Simulation summary

Task: estimate the HSE06 result for a 2D sheet of Cl2 In1 Te2 Y1.
Answer: calculated E_g 2.72 eV

Task: estimate the PBE result for BaMg2PAs (P4mm).
Answer: calculated E_g 1.13 eV